According to PBEsol on HSE06 geometries, the (Mg<sub>Al</sub>–Ga<sub>Al</sub>) defect complex in AlN (charge 0, spin 1/2, about Cs symmetry, nucleus: N with 3 Al at 1.84 to 1.88 Å and 1 Mg at 1.99 Å, 3.31 Å from the atom with the most spin, mean of 2 alike) has an isotropic ¹⁴N hyperfine coupling a of 0.97 MHz, an axial ¹⁴N hyperfine coupling b (A∥ = a + 2b) of 2.59 MHz and a net spin on the atom (in its Voronoi cell) of 0.052 electrons.